Simulation summary

r2SCAN+rVV10 predicts that the reaction Hf(NMe2)4 → C8H23HfN4* + H* (by C-H scission; Hf(NMe2)4 = tetrakis(dimethylamido)hafnium) at a full inhibitor layer of tris(dimethylamino)(methyl)silane (bound by SiMe(NMe2)3 → SiC5H15N2* + C2H6N*; 1.3 per nm²), less one molecule per cell, on bare (110) face of tungsten (1.48 nm² cell) has a TS bond length of the reacting C–H pair of 1.45 Å, a TS bond length of the reacting H–W pair of 1.82 Å and a TS bond length of the reacting C–W pair of 2.37 Å. r2SCAN+rVV10 gives the reaction Hf(NMe2)4 → C8H23HfN4* + H* (by C-H scission; Hf(NMe2)4 = tetrakis(dimethylamido)hafnium) at a full inhibitor layer of (dimethylamino)trimethylsilane (bound by SiMe3(NMe2) → SiC5H14N* + ½ H2; 2.2 per nm²) on bare (101̄0) face of ruthenium (0.92 nm² cell) (remark: its electronic state is in doubt; r2SCAN+rVV10's magnetism here may be an artefact) a TS bond length of the reacting C–H pair of 1.67 Å, a TS bond length of the reacting H–Ru pair of 2.11 Å and a TS bond length of the reacting C–Ru pair of 2.40 Å. r2SCAN+rVV10 predicts that the reaction Ru(EtCp)2 → C14H17Ru* + H* (by C-H scission; Ru(EtCp)2 = bis(ethylcyclopentadienyl)ruthenium) at a full inhibitor layer of butyl(dimethylamino)dimethylsilane (bound by SiMe2(nBu)(NMe2) → SiC8H20N* + ½ H2; 1.3 per nm²), less one molecule per cell, on bare (111) face of copper (1.48 nm² cell) (remark: an unconfirmed saddle; the inhibitors move aside, over an unknown barrier) has a TS bond length of the reacting C–H pair of 1.72 Å, a TS bond length of the reacting H–Cu pair of 1.66 Å and a TS bond length of the reacting C–Cu pair of 2.04 Å. r2SCAN+rVV10 gives the reaction Ru(EtCp)2 → C14H17Ru* + H* (by C-H scission, on the surface's metal atoms; Ru(EtCp)2 = bis(ethylcyclopentadienyl)ruthenium) at a full inhibitor layer of (dimethylamino)dimethyl(octyl)silane (bound by SiMe2(nOct)(NMe2) → SiC12H28N* + ½ H2; 1.1 per nm²), less one molecule per cell, on clean (100) surface of TiN (1.78 nm² cell) (remark: its electronic state is in doubt) a TS bond length of the reacting C–H pair of 1.73 Å, a TS bond length of the reacting H–Ti pair of 1.81 Å and a TS bond length of the reacting C–Ti pair of 2.19 Å. r2SCAN+rVV10 predicts that the reaction Hf(NMe2)4 → C8H23HfN4* + H* (by C-H scission; Hf(NMe2)4 = tetrakis(dimethylamido)hafnium) at a full inhibitor layer of butanethiol (bound by BuSH → C4H9S* + H*; 4.4 per nm²), less one molecule per cell, on bare NiSi(010) slab cut from the Pnma cell with b as its shortest edge (1.13 nm² cell) (remark: the inhibitors move aside, over an unknown barrier; the reference layer relaxed to a lower form; the slab has a lower form) has a TS bond length of the reacting C–H pair of 2.15 Å, a TS bond length of the reacting H–Ni pair of 1.60 Å and a TS bond length of the reacting C–Si pair of 3.44 Å.